Computed values

Within r2SCAN+rVV10, AlEt3 adsorbed on bare Pd(111) (coverage 0.95 per nm², intact) (remark: partly dissociated, with a bond stretched by over 18%; at best metastable, as a reacted form is lower in r2SCAN+rVV10) is found to have a shortest Al(adsorbate)-Pd(surface) bond length of 2.36 Å, a shortest C(adsorbate)-Pd(surface) bond length of 2.12 Å, a largest-magnitude change in Al-C bond length on adsorption (signed) of 0.486 Å, a largest change in C–C bond distance upon adsorption of -0.016 Å and a largest-magnitude change in C-H bond length on adsorption (signed) of 0.011 Å.